Computed values

ordered TiPtGe$_{0.75}$Si$_{0.25}$ (space group Amm2) was studied in PBEsol, where its B$_0$ equals 170 GPa.

Within rVV10, ordered Hf$_{0.5}$Zr$_{0.5}$Br$_4$ (space group P2) is found to have a B$_0$ of 15 GPa.

BeMgCd$_2$TeSe$_3$ (space group Cm) was studied in r2SCAN, where its average nearest-neighbor distance around Te (CN = 4) equals 2.689 Å and its average nearest-neighbor distance around Se (CN = 4) equals 2.555 Å.

La$_2$ZnO$_4$ (space group I4/mmm) was studied in BEEF-vdW, where its C13 equals 51.16 GPa, its C33 equals 192.4 GPa, its C44 equals 35.85 GPa, its ν$_{VRH}$ equals 0.309, its speed of sound (longitudinal, polycrystalline) equals 5.419 km s⁻¹ and its shear sound speed (polycrystalline) equals 2.848 km s⁻¹.

Within r2SCAN, Y$_2$PtAg (space group Fm$\bar{3}$m) is found to have a ΔE$_f$ of -0.85 eV per atom.

Within OFR2, Lu$_4$Se$_3$O$_4$ (space group Amm2) is found to have an average volume per atom of 16.7 Å3/atom.

Within MS-PBEl, Zr2CoSi2 (space group C2/m) (+1.6% uniaxial strain along [010], other dimensions held) is found to have a density of states within about 0.2 eV of the Fermi energy of 0.693 states/eV per atom.

Y$_3$AlIn$_2$O$_9$ (space group Cc) was studied in MACE-MPA-0 (machine-learned potential), where its average volume per atom equals 13.6 Å3/atom.